Calculated properties

Formula	System	Method	Remark	Difference of the Hf 4f binding energy from that of gaseous HfF4 (the solid's counted from the Fermi level, and the gas's from the vacuum level) [eV]
metal-insulator-metal stack of monoclinic (010) HfO2 with (001) TiN electrodes and an additional oxygen dose of 3.7 × 10¹⁴ atoms/cm²	Hf atom (bonded to 8 O at 2.14 to 2.28 Å; 3.1 Å into the monoclinic HfO2(010) from the electrode's outer plane) in a stack	r2SCAN ΔSCF	atoms' shifts narrowly missed their lab check; one small model of the interface; a final state screened by an electron from the metal, up to 1 eV under the poorly screened one; the oxide's binding energies are probably too high	-8.10